Computed values

crystal & space group & system & method & result & experiment \\
\hline
La$_{3}$RhIn$_{3}$Sn$_{2}$ & P31m & - & hybrid DFT (HSE06) & density of states within about 0.4 eV of the Fermi level 0.325 states/eV per atom & - \\
Y$_{3}$NiIn$_{2}$Ga$_{3}$ & P31m & - & DFT-PBEsol & density of states within about 0.4 eV of the Fermi level 0.406 states/eV per atom & - \\
Zr$_{4}$PtAg & P4/mmm & Cu on the Pt site (CuPt), substitution level 1/4 & hybrid DFT (HSE06) & density of states within about 0.4 eV of the Fermi level 0.501 states/eV per atom & - \\
Ca$_{2}$RhAgN & P4/mmm & - & TM & density of states within about 0.4 eV of the Fermi level 0.391 states/eV per atom & - \\
Zr$_{2}$Pd$_{2}$Ag$_{2}$InAl & P-4m2 & neutral In vacancy (VIn), 32-atom supercell & optB88-vdW & density of states within about 0.4 eV of the Fermi level 0.513 states/eV per atom & - \\
Ti$_{2}$RuZn & P4/mmm & neutral H interstitial (H$_{\mathrm{i}}$), 32-atom supercell & DFT (r2SCAN) & density of states within about 0.4 eV of the Fermi level 0.494 states/eV per atom & - \\
NiB & C2/c & Ga substituting for B, 1 in 16 & DFT (r2SCAN) & density of states within about 0.4 eV of the Fermi level 0.435 states/eV per atom & - \\
La$_{4}$O & Pm-3m & F on the O site (FO), x_F = 25% & WC & density of states within about 0.4 eV of the Fermi level 1.152 states/eV per atom & - \\
Y3Ru2Au & P4/mmm & - & optB86b-vdW & density of states within about 0.4 eV of the Fermi level 0.522 states/eV per atom & - \\
VW$_{2}$GeSi$_{5}$ & I4mm & Mo on the vanadium site (Mo$_{\mathrm{V}}$), substitution level 1/4 & optB86b-vdW & density of states within about 0.4 eV of the Fermi level 0.247 states/eV per atom & - \\
Ni3Co & P63/mmc & - & BEEF-vdW & density of states within about 0.4 eV of the Fermi level 1.446 states/eV per atom; spin polarisation near the Fermi level -77.35 %; largest spin moment on one atom 1.812 μB & Ni3Co (Fm-3m): ordered moment 1.9 μB (for Co, neutron diffraction) \\
ordered In$_{2.5}$Ga$_{0.5}$S$_{4}$ & I-4 & neutral S vacancy (VS) (next to 1 Ga and 3 In), 28-atom supercell & hybrid DFT (HSE06) & density of states within about 0.4 eV of the Fermi level 0.126 states/eV per atom & - \\
tantalum disulfide & R-3m & Pt on the Ta site (PtTa), x_Pt = 25% & optB88-vdW & density of states within about 0.4 eV of the Fermi level 0.392 states/eV per atom & - \\
IrNiCu$_{2}$Al$_{4}$ & Cmm2 & neutral Ir vacancy (VIr), 32-atom supercell & MS-PBEl & density of states within about 0.4 eV of the Fermi level 0.301 states/eV per atom & - \\
WCr4Al & F-43m & neutral W-on-Cr antisite, 24-atom cell & SCAN+rVV10 & density of states within about 0.4 eV of the Fermi level 0.581 states/eV per atom & - \\
Sr4Pd4Au4As4Bi3Sb & I4mm & - & DFT (r2SCAN) & density of states within about 0.4 eV of the Fermi level 0.411 states/eV per atom; energy of mixing from SrPdAuAsSb and SrPdAuAsBi in the P4/nmm structure -2.733 meV/atom & - \\
HfTi$_{7}$C$_{2}$N$_{2}$ & Pmm2 & neutral antisite N on the C sublattice (NC) (site 1 of 2), 36-atom supercell & DFT (r2SCAN) & density of states within about 0.4 eV of the Fermi level 0.519 states/eV per atom & - \\
V$_{6}$RhCu & Pm-3 & neutral O interstitial (O$_{\mathrm{i}}$), 32-atom supercell & DFT-PBEsol & density of states within about 0.4 eV of the Fermi level 1.033 states/eV per atom & - \\
CaCu$_{2}$Ga$_{3}$ & P6/mmm & neutral Ca vacancy (VCa), 36-atom supercell & DFT (r2SCAN) & density of states within about 0.4 eV of the Fermi level 0.290 states/eV per atom & - \\
Ga$_{6}$AlAsSb$_{6}$ & R3m & neutral Sb vacancy (VSb) (site 1 of 6), 42-atom supercell & GAM & density of states within about 0.4 eV of the Fermi level 0.162 states/eV per atom & - \\
Cr3CN & Cmcm & - & DFT-PBEsol & density of states within about 0.4 eV of the Fermi level 0.853 states/eV per atom & - \\
Pt$_{7}$Al & Fm-3m & neutral Pt vacancy (VPt) (next to 12 Pt), 32-atom supercell & PBEsol+SOC & density of states within about 0.4 eV of the Fermi level 0.964 states/eV per atom & - \\
Pd$_{3}$Au$_{4}$AgSn$_{8}$ & P-3m1 & Sb on the Sn site (SbSn) (site 4 of 4), substitution level 1/24 & hybrid DFT (HSE06) & density of states within about 0.4 eV of the Fermi level 0.286 states/eV per atom & - \\
ordered Mg$_{3}$In$_{0.5}$Al$_{0.5}$ & P4/mmm & - & rMS-RPBEl & density of states within about 0.4 eV of the Fermi level 0.417 states/eV per atom & - \\